First-principles data

| Formula | Case | Method | Remark | Result |
|---|---|---|---|---|
| H–Si(111) (one Si–H bond per surface Si) | band of the Si-H stretch of SiH bonded to three Si (the higher in wavenumber of 2 such; 2 modes per cell) at the reacting site after the step Si-H* + Hf(NEtMe)4 → Si-Hf(NEtMe)3* + HNEtMe, 1.2 nm² surface cell | rev-vdW-DF2 | the product may have lower forms | average interatomic distance in the bonds that stretch 1.503 angstrom |
| clean Mo(110) | F atom (bonded to W, and to Mo of the surface; one of 3 alike) of intact adsorbed WF6, surface coverage 0.89 nm⁻² | r2SCAN on r2SCAN+rVV10 geometries | partly dissociated, with a bond stretched by over 18%; at best metastable, as a reacted form is lower | ground-state Bader charge of F -0.68 e; Bader charge on F in the core-hole state, including the charge of the hole -0.03 e; increase in the adsorbate's Bader electron population with the core hole (an overestimate of the charge transfer) 0.64; spread of the F 1s initial-state shifts across like atoms (highest minus lowest) 0.27 eV |
| a free-standing (011) film of 4 cation layers cut from polar orthorhombic (Pca21) Hf0.5Zr0.5O2 | polar axis c, Hf and Zr in alternate planes, with 1 × (OH⁻ added on the positive face and H⁺ added on the negative face) per 37 Å² cell | one-shot HSE06 on r2SCAN+rVV10 orbitals and geometries | not checked against measurements | surface energy σ (mean of both faces, relative to the crystal and free H2O at 0 K) 0.98 J/m2; energy above the monoclinic bulk (space group P21/c), with H<sub>2</sub>O referenced to the free molecule at 0 K 640.6 meV per cation; E(parent bulk) − E(monoclinic P21/c bulk) 66.1 meV per cation; E(products) − E(reactants) per pair of charges put on the faces when the bare slab takes up H<sub>2</sub>O -3.103 eV |
| CoCl adsorbed on the Al/Co termination of CoAl(110) | - | optB88-vdW//rev-vdW-DF2 | the same calculation in rev-vdW-DF2 missed its lab check; the program warned about an electronic state | formation energy, ΔE<sub>form</sub>, using solid Co, HCl gas and H<sub>2</sub> gas as references -0.66 eV |
| bare non-crystalline InGaZnO<sub>4</sub> | Si atom (bonded to 2 H and 2 I, and to O of the surface) of intact adsorbed SiH2I2, surface coverage 0.86 nm⁻² | HSE06 ΔSCF on r2SCAN+rVV10 geometries | not checked against measurements; one small patch, and a learned potential made the glass; at best metastable, as a reacted form is lower | Si 2p3/2 binding energy shift with respect to Si bound to 2 H and 2 I atoms in gaseous SiH<sub>2</sub>I<sub>2</sub> 0.21 eV |
| C on S's site in free-standing monolayer 2H-WS2 | - | HSE06 hybrid DFT | such values missed their lab check | trap level E<sub>t</sub> − E<sub>v</sub> (−/0) 1.42 eV; trap depth E<sub>c</sub> − E<sub>t</sub> (−/0) 0.94 eV; (0/-1) charge transition level relative to the vacuum level -4.70 eV |
| amorphous mixed oxide of indium, gallium and zinc in the atomic proportions 3:1:1 | Zn atom (bonded to 4 O at 1.95 to 2.07 Å), pristine structure from quench run 3 | HSE06 on r2SCAN geometries | such values missed their lab check; a learned potential made the glass | ⁶⁷Zn quadrupolar coupling constant C_Q 17.4 MHz |
| hydroxylated (101) face of α-cristobalite (SiO<sub>2</sub>) bearing 4.9 Q³ silanols per nm² | etch step (*CH2)2(*O)SiF + HCl(g) → (*CH2)2SiClF + *OH (HCl breaking the Si-O back bond; CH2 in place of two of the site's O neighbours), cell area 1.63 nm² | r2SCAN+rVV10 | - | vacuum-referenced highest occupied eigenvalue of the slab prior to the step -7.67 eV; vacuum-aligned LUMO level of the starting slab -1.38 eV; outward supercell dipole with surface-bound products minus that of the starting surface -0.17 e Å |